{"compound": "CdPdLa", "space_group": "P31m", "method": "optPBE-vdW", "electronic density of states near the Fermi level (within about 0.4 eV) [states/eV per atom]": 0.726}
{"compound": "InAu₂Sr", "space_group": "R3̄m", "system": "point defect Mg_In, sublattice concentration 1/8", "method": "PBEsol", "electronic density of states near the Fermi level (within about 0.4 eV) [states/eV per atom]": 0.461}